At the DFT-PBE level, AgVO3 (space group C2/m) (no spin) shows a formation energy of -1.67 eV/atom.
According to DFT-r2SCAN, Ba₂SrMoO₆ (space group Fm-3m, no. 225) has a formation energy of -2.85 eV/atom.